Calculated properties

- monoclinic Ta₂ThO₇ [C2/m]: G0W0 with spin-orbit coupling calculated E_g 4.57 eV
- AgMgGaTe3 [Cm]: r2SCAN+rVV10 κ_L along a at 300 K (BTE, r2SCAN) 1.72 W m-1 K-1, lattice thermal conductivity along the b axis at 300 K (BTE, r2SCAN) 2.52 W m-1 K-1, phonon thermal conductivity along the c axis at 300 K from r2SCAN Boltzmann transport calculations 1.72 W m-1 K-1, thermal-conductivity-weighted median phonon mean free path at 300 K from r2SCAN BTE calculations 44.3 nm, direction-averaged phonon thermal conductivity of the isotopically pure crystal at 300 K from the Boltzmann transport equation with r2SCAN 2.00 W m-1 K-1, r2SCAN BTE 4ph share of heat-carrying phonon scattering at T = 300 K 26.4 %
- MgCaSi₂O₆ diopside: Boltzmann equation in r2SCAN off-diagonal share of the lattice thermal conductivity at 300 K from r2SCAN Boltzmann transport 7.13 %, ratio of maximum to minimum directional lattice thermal conductivity at 300 K from the Boltzmann transport equation with the r2SCAN functional 1.78, κ_lat along the lowest-conductivity axis (T = 300 K, BTE, r²SCAN) 6.01 W m-1 K-1, average frequency-normalised phonon linewidth at 300 K (Boltzmann transport, r2SCAN) 1.25 %, κ_l,avg at T = 300 K (r²SCAN) 7.83 W m-1 K-1; vs experiment: thermal conductivity = 4.3 W/(m K) (diopside, polycrystal, 298 K)
- C15 V₂Ta (311): r²SCAN work function Φ 4.05 eV
- K3MoO4 [Pmn21]: r2SCANh calculated direct band gap 1.59 eV, calculated band-gap energy (incl. SOC) 1.50 eV, ρ 2.75 g/cm^3, energy relative to the most stable decomposition products 40 meV atom⁻¹
- cubic AlIn₃P₄ (331) [P-43m]: r²SCAN (remark: may be polar) surface energy 0.99 J/m2
- orthorhombic YSe₅ (011) [Cmcm]: r2SCAN+rVV10 surface energy 0.24 J/m2
- Rh2ZrSi [Pnma], (110) surface: r²SCAN work function Φ 4.55 eV
- Pb2MgO3 [Pnma]: HSE calculated direct band gap 3.11 eV
- FeTa3S6 [P6322]: r2SCAN+rVV10 formation enthalpy -1.18 eV/atom
- rhombohedral ZnCN₂ [R-3m]: r2SCAN+rVV10 magnetization M 0.00 μB/atom
- monoclinic Nb₂ScO₆ [P2₁/c]: r²SCAN bulk modulus B 187 GPa
- tetragonal ZnCdS₂ [P-4m2]: r²SCAN ρ 4.50 g/cm^3, energy relative to the most stable decomposition products 20 meV atom⁻¹, cohesion energy 2.99 eV/atom
- tetragonal Cd₃Tm₅ [P4/mmm]: r²SCAN ρ 9.29 g/cm^3, energy relative to the most stable decomposition products 32 meV atom⁻¹, total DOS at the Fermi energy 0.66 per eV per atom
- orthorhombic Hf₃O₃N₂ [Cmcm]: r²SCAN κ_L along a at 300 K (BTE, r2SCAN) 16.56 W m-1 K-1, lattice thermal conductivity along the b axis at 300 K (BTE, r2SCAN) 12.46 W m-1 K-1, phonon thermal conductivity along the c axis at 300 K from r2SCAN Boltzmann transport calculations 17.62 W m-1 K-1, thermal-conductivity-weighted median phonon mean free path at 300 K from r2SCAN BTE calculations 102.4 nm, direction-averaged phonon thermal conductivity of the isotopically pure crystal at 300 K from the Boltzmann transport equation with r2SCAN 15.61 W m-1 K-1, r2SCAN BTE 4ph share of heat-carrying phonon scattering at T = 300 K 4.7 %
- monoclinic GeTe₃ [P2₁/c], gap: own, wavelength: 589, thickness: 500: r2SCAN with independent particles and HSEsol's gap, where absorption reaches 1 per μm (remark: by direct transitions alone, 0.21 eV above the indirect gap) E(α = 1 μm⁻¹) 0.88 eV
- monoclinic CsSbS₂ [P2₁/c]: r²SCAN electronic dielectric constant 4.90, min. optical phonon freq. (Γ point) 30 1/cm, frequency of the highest optical mode at the Γ point (LO–TO splitting included) 382 1/cm, mean infrared-active phonon frequency 55 1/cm
- Cu2HfIn [Fm-3m]: r²SCAN ratio of the second-largest to the largest principal plasma energy 1, solar-weighted absorptance of a planar surface 48 %, visible light transmission (VLT) at 10 nm film thickness 32 %, localized surface plasmon resonance quality factor −ε_1/ε_2 at 350 nm 0.00, reflectance at 350 nm 44 %, polarised reflectance contrast ΔR at 350 nm 0 points
- orthorhombic Rh₂Hf [Pnma]: r²SCAN r2SCAN square-wire resistivity ρ (w = 8 nm, T = 300 K) 62.7 uOhm cm
- Tl2SnO3 [Pnma]: Boltzmann equation in r2SCAN off-diagonal share of the lattice thermal conductivity at 300 K from r2SCAN Boltzmann transport 15.30 %, ratio of maximum to minimum directional lattice thermal conductivity at 300 K from the Boltzmann transport equation with the r2SCAN functional 7.08, κ_lat along the lowest-conductivity axis (T = 300 K, BTE, r²SCAN) 0.45 W m-1 K-1, average frequency-normalised phonon linewidth at 300 K (Boltzmann transport, r2SCAN) 5.26 %, κ_l,avg at T = 300 K (r²SCAN) 1.47 W m-1 K-1
- monoclinic Sn₃SrS₄ [Pm]: r2SCAN's bands fitted to HSE06's (with spin-orbit coupling) HSE06+SOC band gap of the bands used 1.04 eV
- tetragonal Hg₆Pr [P4/mmm]: Meep, on r2SCAN wire-grid polarisation extinction ratio for 193 nm light 4.3 dB, wire-grid polarizer transmittance at 193 nm 18 %
- zinc-blende GaAs [F-43m]: PBEsol, quasi-harmonic to first order average linear thermal expansion coefficient at 300 K (PBEsol) 6.3 ppm/K, linear thermal expansivity α averaged from 300 K to 1000 K using the PBEsol functional 6.8 ppm/K, thermodynamic Gruneisen parameter γ_th from PBEsol at T = 300 K 0.76, thermal pressure coefficient αK_T at 300 K (PBEsol) 1.29 MPa/K; vs experiment: linear thermal expansion coefficient = 5.9 10⁻⁶/K (zincblende, 300 K), Grüneisen parameter = 0.72 (298 K)
- orthorhombic ScGe₂ [Cmcm]: r²SCAN average interband ε_2 from 800 to 2500 nm 36.7, mean absorption cross section per unit volume of a small sphere in water at wavelengths from 700 to 1350 nm 4.7 μm² per μm³, mean absorption cross section per unit volume of a small sphere in water at wavelengths from 400 to 700 nm 14.9 μm² per μm³
- orthorhombic Ba₃Na₄P₄ [Immm]: HSE calculated E_g 0.91 eV
- tetragonal ScGeO (102) [P4/nmm]: r²SCAN work function Φ 3.88 eV
- Al4SbP3 [P-43m]: HSE magnetization M 0.00 μB/atom
- orthorhombic Ho₄NaS₅ [Immm]: Meep, on r2SCAN wire-grid polarisation extinction ratio for 365 nm light 2.5 dB, wire-grid polarizer transmittance at 365 nm 85 %
- tetragonal InAgSiS₄ [I-4]: DD-RSH-CAM with spin-orbit coupling calculated E_g 3.62 eV
- orthorhombic TiGeO₄ [Cmmm]: r²SCAN r2SCAN Boltzmann-transport lattice thermal conductivity κ_l along the best-conducting direction at 300 K 27.53 W m-1 K-1
- orthorhombic FeNb₈ (131) [Fmmm]: r2SCAN+rVV10 work function Φ 4.10 eV
- orthorhombic Ga₃RhCa₃ [Imm2]: r²SCAN formation enthalpy -0.58 eV/atom